crystal	space group	system	method	result
HT-TiPtGe	Pnma	-	DFT (r2SCAN)	mass per unit volume 11.22 g/cm³; energy relative to competing phases 131 meV atom⁻¹; atomisation energy per atom 5.59 eV atom⁻¹; Fermi-level density of states 0.12 per eV per atom
Cs₂RbYBr₆(110) surface	No. 225	-	DFT (r2SCAN)	ionization potential (IP) 6.46 eV
Co6Al5Ge	Cmmm	-	DFT (r2SCAN)	atomic volume 11.4 Å3/atom
Na2Y(CO3)F3	Pbca	-	r2SCAN+rVV10	bulk modulus 68 GPa
Fe₈Al	No. 148	-	DFT (r2SCAN)	total magnetic moment per atom 2.24 μB per atom
PaC₂	No. 139	-	DFT (r2SCAN)	total magnetic moment per atom 0.00 μB per atom
Ag₇Sn₃	No. 12	-	r2SCAN+rVV10	elongation of the crystal's equilibrium form 1.01; flatness of the minimum-surface-energy crystal shape 1.03; average surface energy γ_avg of the Wulff particle 0.849 J/m2; energy of formation for a particle 5 nanometres in size 0.179 eV atom⁻¹; sphericity Ψ of the equilibrium particle shape 0.92
Hg₅SeS₄(11-20) surface	No. 160	-	r2SCAN+rVV10	ionization potential (IP) 5.69 eV
MgZr2N	R-3m	interstitial B	DFT (r2SCAN)	Δμ_tot of the cell upon incorporation of a single B atom 0.00 μB
BaAl₁₁(312) surface	No. 141	-	DFT (r2SCAN)	surface energy per unit area 0.83 J/m2
ErZr₂Fe₉(01-15) surface	No. 166	-	DFT (r2SCAN)	surface energy per unit area 2.31 J/m2
PtBe₄Al	No. 216	-	DFT (r2SCAN)	shear modulus 141 GPa; modulus of elasticity 330 GPa
BaBAsO5	P3121	-	DFT (r2SCAN)	total magnetic moment per atom 0.00 μB per atom
Pt3Sn2Sb4	Pm	neutral Sb vacancy, Sb-rich	DFT (r2SCAN)	ΔEf 2.17 eV
SrPd₃P₂(11-2) surface	No. 12	-	RPBE	surface energy per unit area 0.64 J/m2
Zn2AlO2N	Cmc21	-	hybrid DFT (HSE06)	formation energy per atom -1.58 eV atom⁻¹